First-principles data

At the r2SCAN shifted to the HSE06 gap+SOC level, AgBiSF<sub>2</sub> in Cmcm shows a RI at 589 nm (along a) of 2.50, a n<sub>b</sub>(589 nm) of 2.49 and a refractive index n in the crystallographic c direction at λ = 589 nm of 2.22. According to r2SCAN+U shifted to the HSE06 gap, Zn<sub>2</sub>VO(PO<sub>4</sub>)<sub>2</sub> in I4cm has an ordinary refractive index at 589 nm of 1.66 and a refractive index n in the crystallographic c direction at λ = 589 nm of 1.75. At the r2SCAN+U shifted to the HSE06 gap level, V<sub>2</sub>OF<sub>5</sub> in P1 shows a refractive index at 589 nm in a direction 6° from the b axis of 1.72, an index of refraction at 46° to the a-axis for a wavelength of 589 nm of 1.95 and an index of refraction at 589 nm for light polarized 37° from the c-axis of 2.14. According to r2SCAN+rVV10 shifted to the HSE06 gap, C7H10CuO10 in P-1 has an index of refraction at 589 nm for light polarized 47° from the c-axis of 1.47, an index of refraction at 38° to the a-axis for a wavelength of 589 nm of 1.72 and a refractive index at 589 nm in a direction 7° from the b axis of 1.84.